BiCuCaBaO$_{5}$ in P4mm, neutral Ca on the Ba site ($\mathrm{Ca_{Ba}}$), 36 atoms per supercell by HISS -> net magnetic moment of the simulation cell (spin only) 4.498 Bohr magnetons, maximum atom-resolved spin moment 0.786 Bohr magnetons
CuTiZr in I4mm by r2SCAN -> V/N 17 A^3/atom
Ti2Co3IrPt2 in C2/m by r2SCAN (remark: doubtful) -> electronic density of states near the Fermi level (within about 0.4 eV) 0.551 states/eV per atom, spin polarisation near the Fermi level -73.33 %, G$_{H}$ 113.5 GPa, E$_{VRH}$ 291.2 GPa, maximum atom-resolved spin moment 1.614 Bohr magnetons, excess enthalpy over a mechanical mixture of R$\bar{3}$m Ti$_{2}$Co$_{3}$Ir$_{3}$ and R$\bar{3}$m Ti$_{2}$Co$_{3}$Pt$_{3}$ -29.30 meV/atom
CaPt4Si2 in P42/mnm by SCAN -> electronic density of states near the Fermi level (within about 0.4 eV) 0.402 states/eV per atom
TaAlMg$_{4}$O$_{8}$ in F$\bar{4}$3m by HSE06 -> calculated largest energy gap near the Fermi level 6.127 eV, calculated energy gap between occupied and unoccupied states 6.127 eV
AgY$_{4}$ in I4/m, Pb atom occupying an Ag lattice site ($\mathrm{Pb_{Ag}}$), 1 in every 5 substituted by r²SCAN+SOC -> substitution energy -0.8 eV
Y3Si2 in P4/mbm, neutral Y vacancy (6-fold site), 30-atom cell, Y-rich by r²SCAN+rVV10 -> defect formation energy 3.0 eV
LiCuAl2Se4 in I-42m, Cd substituting for Al, 1 in 8 by HSE06 (remark: doubtful: it includes the strain energy of another functional's geometry) -> substitution energy 2.2 eV
Ti$_{5}$ScN$_{6}$ in C2/m, S atom occupying a N lattice site ($\mathrm{S_{N}}$) (site 2 of 2), 1 in every 24 substituted by r2SCAN -> electronic density of states near the Fermi level (within about 0.4 eV) 0.383 states/eV per atom
Sn$_{3}$BeRu$_{8}$Cr$_{4}$ in Pm$\bar{3}$m by LDA (remark: not the ground state) -> E$_{MAE}$ (easy axis > 0) 0.000 meV/atom, uniaxial magnetocrystalline anisotropy constant K$_{u}$ (positive for easy axis) 0.000 MJ/m³, element-resolved orbital moment for the most magnetic element 0.000 Bohr magnetons, excess enthalpy over a mechanical mixture of Fm$\bar{3}$m CrRu$_{2}$Sn and Fm$\bar{3}$m CrRu$_{2}$Be 38.93 meV/atom, Poisson's ratio from the Hill-averaged bulk and shear moduli 0.328, v$_{L}$ (polycrystal) 6.076 km/s
Zn$_{4}$P$_{6}$N$_{12}$Se in I$\bar{4}$3m, neutral vacant N site ($\mathrm{Va_{N}}$), 46-atom cell, μ$_{i}$ = μ$_{i}$(pure element) by HSE06 -> defect formation energy 4.0 eV
(100)-oriented NiPd$_{3}$ surface in I4/mmm, 7.6 Å thick layer by LDA (remark: doubtful: it includes the strain energy of another functional's geometry) -> surface energy per unit area 2.2 J/m²
CuSr$_{2}$Si in R3m, Ca atom occupying a Sr lattice site ($\mathrm{Ca_{Sr}}$) (site 2 of 2), 1 in every 26 substituted by HISS (remark: doubtful: the cell isn't fully relaxed) -> electronic density of states near the Fermi level (within about 0.4 eV) 0.498 states/eV per atom
AlB2 in P6/mmm by vdW-DF3-opt2 -> electronic density of states near the Fermi level (within about 0.2 eV) 0.127 states/eV per atom
Cu2MoCl6, neutral Cu vacancy in a sheet, 36-atom cell, from the pure elements by PBEsol -> defect formation energy 0.1 eV
BaSe3 in Cmcm, (001) surface, 8.8 Å film by vdW-DF3-opt1 (remark: doubtful: it includes the strain energy of another functional's geometry) -> surface energy per unit area 0.3 J/m²
ScSb$_{3}$Se$_{4}$Te$_{2}$ in Pm, 2D form, 1-layer by LDA (remark: doubtful) -> electron affinity (EA) 4.1 eV
Rh3Cu in I4/mmm, (100) surface, 5.6 Å film by r2SCAN -> nearest-neighbor distance averaged over all atoms 2.604 Å, film thickness (nucleus to nucleus) 3.700 Å, closest atom–atom distance 2.588 Å
ordered Cd$_{0.5}$Hg$_{0.5}$Te in I$\bar{4}$2d by PBEsol -> calculated band-gap energy 0.0 eV
Mg$_{3}$SrBa$_{2}$O$_{6}$ in C2 by HSE06 -> theoretical density 4.502 g/cm^3, nearest-neighbor distance averaged over all atoms 2.107 Å, unit cell dimension a 10.09 Å, b 5.838 Å, cell length c 6.651 Å, β (conventional cell) 90.99 °
Fe2TiO5 in C2/c, Ta substituting for Ti, 1 in 4 by PBEsol (remark: doubtful) -> net magnetic moment of the simulation cell (spin only) 0.338 Bohr magnetons, maximum atom-resolved spin moment 3.464 Bohr magnetons
CdI2-type SiS$_{2}$, Se atom occupying a Si lattice site ($\mathrm{Se_{Si}}$), 1 in every 9 substituted by rev-vdW-DF2 -> substitution energy 2.5 eV
ordered Hf$_{0.5}$Zr$_{1.5}$N in P$\bar{3}$m1, neutral vacant N site ($\mathrm{Va_{N}}$) (next to 2 Hf and 4 Zr), 36 atoms per supercell by r2SCAN -> electronic density of states near the Fermi level (within about 0.4 eV) 0.663 states/eV per atom
InCl$_{3}$ in C2/m by HSE06+D3 -> calculated band-gap energy 5.1 eV